formula & space group & system & theory & result & experimental value \\
\hline
NaYHg4O4 & C2/m & - & DFT (r2SCAN) & net magnetic moment μ 0.00 μ_B/atom & - \\
TiNiP & Pnma & - & r2SCAN+rVV10 & density 6.23 g/cm3; energy relative to competing phases -114 meV/atom; cohesive energy (E_coh) 5.61 eV per atom; total DOS at the Fermi energy 0.62 per eV per atom & - \\
Ca2Pt2In & Immm & - & DFT (r2SCAN) & ΔEf -0.97 eV per atom & - \\
InOF & Fddd & - & DFT (r2SCAN) & ΔEf -2.30 eV per atom & - \\
ReFeP & Pnma & - & DFT (r2SCAN) & ΔEf -0.27 eV per atom & - \\
Na3ZnMnO5 & P21 & - & DFT (r2SCAN) & volume per atom 13.8 Å^3/atom & - \\
LiLuPtIn & F-43m & pair: In Lu & PET-MAD, in a cluster expansion on structures that the potential relaxed and DFT didn't & fraction of antisite defects at 1000 K (ML potential cluster expansion) 0.0 %; ordering energy from an MLIP-based cluster expansion 110 meV/atom & - \\
jadeite-type NaAlGe2O6 & C2/c & - & DFT (PBE) & ΔEf -2.02 eV per atom & - \\
MgBe2As2 & P-3m1 & - & DFT (r2SCAN) & density 4.02 g/cm3; energy relative to competing phases -64 meV/atom; cohesive energy (E_coh) 3.45 eV per atom & - \\
CaMn2B6 & Immm & - & DFT (PBE) & density 4.37 g/cm3; cohesive energy (E_coh) 5.69 eV per atom; total DOS at the Fermi energy 0.38 per eV per atom & - \\
SrPtB & P213 & - & DFT (r2SCAN) & elastic shear modulus 18 GPa; elastic modulus 51 GPa & - \\
ThCo2Ge2 & I4/mmm & - & DFT (r2SCAN) & volume per atom 16.7 Å^3/atom & - \\
Cs2NbVBr6 & P-3m1 & - & r2SCAN+rVV10 & net magnetic moment μ 0.00 μ_B/atom & - \\
HfTiN2 & I41/amd & - & DFT (r2SCAN) & net magnetic moment μ 0.00 μ_B/atom & - \\
Sr2MnO2(BO3) & Ima2 & - & r2SCAN+U & ΔEf -2.84 eV per atom & - \\
Na3Co(BO3)2 & P-1 & - & DFT (PBEsol) & net magnetic moment μ 0.00 μ_B/atom & - \\
AlOCl & Pca21 & - & hybrid DFT (HSE06) & calculated electronic band gap 5.63 eV & - \\
LaCuBiSb & P4/nmm & - & DFT (r2SCAN) & volume per atom 26.0 Å^3/atom & - \\
CsNaPbTe2 & I-4m2 & - & hybrid DFT (HSE06) & calculated electronic band gap 0.92 eV & - \\
Ba2HoBiO6 & Fm-3m & - & DFT (PBE) & ΔEf -2.42 eV per atom & - \\
ZrTaOsIr & Pmmm & - & DFT (PBE) & volume per atom 17.5 Å^3/atom & - \\
PbCl2 & Fm-3m & - & hybrid DFT (HSE06) & calculated Eg^dir 5.04 eV; density 5.34 g/cm3; energy relative to competing phases 5 meV/atom & PbCl2 (Pnma): density = 5.85 g/cm³ (293 K); PbCl2 (orthorhombic, Pnma): band gap = 4.86 eV (5 K, from n=1 and n=2 excitons, assumed hydrogenic, exciton series) \\
CrSeF & I4/m & - & DFT (PBE) & density 4.63 g/cm3; cohesive energy (E_coh) 4.04 eV per atom & - \\
Be2B2O5 & P21 & - & DFT (r2SCAN) & volume per atom 7.1 Å^3/atom & - \\